compound, symmetry, system, theory, remark, principal ¹⁷⁷Hf hyperfine value (smallest in size) [MHz], principal ¹⁷⁷Hf hyperfine value (middle in size) [MHz], principal ¹⁷⁷Hf hyperfine value (largest in size) [MHz]
monoclinic HfO2, P21/c, "Ti on Hf's site next to interstitial F, charge -2, spin 1/2, about C1 symmetry, nucleus: Hf with 7 O at 2.04 to 2.25 Å, 3.47 Å from the atom with the most spin", DFT-HSE06, hardly checked against measurements for such a metal; the isotropic part lacks core polarization, 4.65, 5.00, 5.15